{"compound": "F at the fcc Cu Σ5 (210)[001] symmetric tilt GB", "system": "1 solute atom per 0.86 nm²", "method": "RPBE", "remark": "only its sign in r2SCAN was checked against measurements", "Rice-Wang change in work of separation per solute atom, solute left in its as-cleaved position (negative if embrittling) [eV]": -1.42}
{"compound": "methylated amorphous SiO2 (a model of SiOCH), with 2.8 Si-CH3 and 1.4 OH per nm²", "system": "reaction C8H18O3P* + H2 → OctPO3H2 + H* at a full inhibitor layer of octylphosphonic acid (bound by OctPO3H2 + OH* → PC8H18O3* + H2O; 0.7 per nm²), 1.45 nm² cell, gas at 10 Pa", "method": "transition-state theory on ωB97M-V//r2SCAN+rVV10", "remark": "r2SCAN+rVV10 missed its lab check on layers' densities and losses; one patch of a glass that a learned potential made; the slab may have a lower form", "250 °C desorption rate constant of the gaseous product, as log10(k/s⁻¹)": 12.5}
{"compound": "a-Ga-Zn-O (cation ratio Ga:Zn = 5:1)", "system": "Zn atom (bonded to 4 O; to 5 O without the defect; 2.43 Å from the defect) at interstitial H (charge +1; as a hydroxyl; nearest metals Ga at 2.3 Å, Ga at 2.4 Å, Zn at 2.4 Å, Ga at 2.7 Å and Ga at 2.8 Å)", "method": "HSE06 on r2SCAN geometries", "remark": "such values missed their lab check; a learned potential made the glass", "⁶⁷Zn quadrupolar coupling constant C_Q [MHz]": -21.7}
{"compound": "Si-site Cu in the (112)[1-10] symmetric tilt GB of MoSi2 (C11b)", "system": "boundary loaded with 1.22 solute atoms per nm²", "method": "r2SCAN", "minimum Cu-Si distance [Å]": 2.17, "minimum Cu-Mo distance [Å]": 2.54, "net atomic charge of the Cu solute from Bader analysis [e]": -0.43, "dilation normal to the GB plane relative to the clean GB [Å]": -0.02}
{"compound": "InGaZnO4 (amorphous, quench rate = 3 K/ps)", "system": "In atom (with a share of the trapped electrons; neighbours O at 2.27, 2.30, 2.35, 2.44 and 2.51 Å; H at 2.03 Å; nearest metal Ga at 2.73 Å; 1.74 Å from the defect) at an O vacancy holding one H (charge -1; as H on metal; the missing O was bonded to 2 In and 1 Ga; nearest metals Ga at 1.7 Å, In at 1.8 Å, In at 2.2 Å, Ga at 3.3 Å and Zn at 3.5 Å)", "method": "r2SCAN", "remark": "a learned potential made the glass; it may ionize in a larger cell; metals trap two of the electrons, and in HSE06 such forms are almost never as stable as charge +1", "additional s electron count in the atom's sphere compared with its defect-free value": 0.10}
{"compound": "aqueous cleavage of the Si-O bond of Si(OH)-O at a corner of the cage Si4O6, whose other corners bear H (a cluster model of SiO2) by HF with H3O⁺", "system": "3 additional explicit water molecules, 1 M preassociated etchant, associative pathway", "method": "ωB97M-V/C-PCM//B3LYP-D4", "remark": "this method missed its lab check", "reactant-complex free energy at 25 °C, referenced to the free reactants [kJ mol⁻¹]": 44.8, "relative Gibbs energy of TS1 (Si-F bond forming and H transfer, 25 °C, separated reactants taken as zero) [kJ mol⁻¹]": 64.0, "free energy of the adduct intermediate relative to the isolated reactants at 25 °C [kJ mol⁻¹]": 61.6, "free energy of the second transition state (Si–O bond breaking and hydrogen transfer) with respect to the isolated reactants at 25 °C [kJ mol⁻¹]": 55.8, "relative Gibbs energy of the post-reaction complex (25 °C, separated reactants as zero) [kJ mol⁻¹]": -57.3}
{"compound": "substitutional Fe on the Mo site in freestanding 2H-MoS2 monolayer", "method": "HSE06", "remark": "a hybrid suits the metal reservoir poorly; not checked against measurements", "neutral formation energy from bcc Fe and bcc Mo [eV]": 4.01}
{"compound": "wurtzite GaN", "space_group": "P63mc", "system": "Mn on Ga's site, charge -1, spin 5/2, about C3v symmetry, nucleus: Ga with 4 N at 1.91 to 1.96 Å, 3.18 Å from the atom with the most spin, mean of 3 alike", "method": "DD-PBE0 on HSE06 geometries", "⁶⁹Ga quadrupole coupling constant [MHz]": -10.5, "atomic spin population (Voronoi partitioning) [electrons]": 0.007}
{"compound": "the gas-phase dissociative electron attachment e⁻ + VI4 → VI3 + I⁻", "method": "PBE0-D3(BJ)//ωB97X-D3(BJ)", "remark": "not checked against measurements", "0 K thermochemical limit for the reaction [eV]": -1.18}
{"compound": "vacuum-separated HfO2 (001) slab containing 6 cation planes and constructed from the antipolar orthorhombic structure (space group Pbca)", "system": "+3% biaxially strained bare slab, indexed to a 10.0 × 5.2 × 5.0 Å cell", "method": "r2SCAN+rVV10", "remark": "not checked against measurements", "mean cation Bader charge QB in cation layer 1 from the surface, averaged over the upper and lower faces [e]": 2.56, "mean cation Bader charge QB in cation layer 2 from the surface, averaged over the upper and lower faces [e]": 2.66, "mean cation Bader charge QB in cation layer 3 from the surface, averaged over the upper and lower faces [e]": 2.67}
{"compound": "gaseous SiMe3(NMe2)", "method": "PBE0-D3(BJ)", "Si-C bond length (central atom to ligand) [Å]": 1.871, "Si-N bond length (central atom to ligand) [Å]": 1.735, "IAO net atomic charge on the central silicon atom [e]": 1.29, "atoms-in-molecules (AIM) charge of the central Si atom [e]": 2.93}
{"compound": "amorphous indium gallium zinc oxide with an atomic ratio of In:Ga:Zn = 1:3:6", "system": "O atom (neighbours Zn at 1.93 Å (which has 4 O), Zn at 1.99 Å (4 O), Ga at 2.06 Å (5 O), In at 2.12 Å (6 O)), melt-quench model no. 4, without defects, 1 eV smearing, energy calibration from the experimental ZnO peak position", "method": "r2SCAN with a full core hole", "remark": "such values missed their lab check; a learned potential made the glass", "oxygen K-edge XAS onset (0.25 Mb cross-section threshold) [eV]": 532.35, "normalized first moment of the O K-edge XAS spectrum over 528–548 eV [eV]": 538.81, "O K-edge NEXAFS peak position (1st of 2) [eV]": 534.9, "O K-edge photoabsorption peak location (no. 2 of 2) [eV]": 538.2}
{"compound": "the gas-phase ion-pair formation e⁻ + Hf(NMe2)3(NEtMe) → Hf(NMe2)2(NEtMe)⁺ + NMe2⁻ + e⁻", "method": "r2SCAN-D4//ωB97X-D3(BJ)", "remark": "not checked against measurements", "0 K thermochemical limit for the reaction [eV]": 8.67}
{"compound": "clean (101) surface of anatase TiO2", "system": "ligand transfer O* + NbF5 → O-NbF4* + F*, which hands F to a top Ti atom (originally bonded to 5 O), 1.55 nm² slab cell", "method": "rev-vdW-DF2//r2SCAN+rVV10", "remark": "not checked against measurements; a higher saddle may lie on the way", "E(TS) − E(adsorbed state) [eV]": 0.45, "ETS − E_separated reactants [eV]": -1.26, "reverse activation barrier, Ea,rev [eV]": 0.18}
{"compound": "klockmannite copper(II) selenide", "system": "relaxed using the r2SCAN functional", "method": "r2SCAN+SOC", "Sharvin conductance per unit area through the (0001) plane [×10¹⁵ S/m²]": 0.130, "Sharvin conductance per unit area through the (10-10) plane [×10¹⁵ S/m²]": 0.371, "Sharvin conductance per unit area through the (11-20) plane [×10¹⁵ S/m²]": 0.376, "Sharvin conductance per unit area through the (10-11) plane [×10¹⁵ S/m²]": 0.364}
{"compound": "bixbyite In2O3", "space_group": "Ia-3", "system": "Cr on In's site, on the In site with 6 O neighbours at a mean 2.19 Å, net spin 2 μB at charge +1 and 3 μB at charge 0, in a metastable form at charge 0", "method": "r2SCAN", "configuration-coordinate difference ΔQ between the q = +1 and q = 0 equilibrium geometries [amu^½ Å]": 1.78, "largest shift in atomic position between the relaxed +1 and 0 charge states [Å]": 0.17}